Simulation summary

| Compound | Symmetry | System | Functional | Remark | Result |
|---|---|---|---|---|---|
| Mg3Y3CuZn2 | P-62m | - | AM05 | - | DOS within ~0.2 eV of E$_{F}$ 0.893 states/eV per atom |
| Sc$_{4}$Ir$_{2}$Si | - | thin (0001)-oriented layer, ~15 Å thick, indexed on the ordered crystal's axes | PBEsol | - | DOS within ~0.2 eV of E$_{F}$ 0.556 states/eV per atom |
| MgZr2Ti | P4/mmm | (110) surface, 6.4 Å film | HISS | - | DOS within ~0.2 eV of E$_{F}$ 1.071 states/eV per atom |
| Ni$_{2}$Ga$_{2}$Al | - | thin (11$\bar{2}$0)-oriented layer, ~8 Å thick, indexed on the ordered crystal's axes | MS-B86bl | - | DOS within ~0.2 eV of E$_{F}$ 0.419 states/eV per atom |
| NbWMo | I4mm | - | PBEsol | - | DOS within ~0.2 eV of E$_{F}$ 0.422 states/eV per atom; average Fermi velocity 8.003 10⁵ m/s |
| InSn$_{2}$ | No. 139 | - | WC | - | DOS within ~0.2 eV of E$_{F}$ 0.519 states/eV per atom |
| LaNi2In | R-3m | (11-20) surface, 4.4 Å film | PBEsol | doubtful: the average over energy may be far from the value at the Fermi level itself, and can even change the other way | DOS within ~0.2 eV of E$_{F}$ 0.790 states/eV per atom |
| MgAg4Al2 | R-3m | (0001) surface, 13.9 Å film | PBEsol | - | DOS within ~0.2 eV of E$_{F}$ 0.281 states/eV per atom |